{"formula": "AlN", "case": "N_i–Y_Al, charge 0, spin 1/2, about Cs symmetry, nucleus: Al with 4 N at 1.85 to 1.90 Å, 4.41 Å from the atom with the most spin, mean of 2 alike", "xc": "DD-PBE0 on HSE06 geometries", "remark": "the isotropic part lacks core polarization", "isotropic hyperfine parameter a for ²⁷Al [MHz]": 2.62, "²⁷Al anisotropic hyperfine constant b (A∥ = a + 2b) [MHz]": 0.49}